Computed values

HSE06+D3 run on OSb2Se2 (C2/m) finished: computed E_gap = 1.25 eV
r2SCANh run on ordered Rb0.8Na0.2TaO3 (Pm) finished: net spin moment = 0.00 Bohr magnetons per atom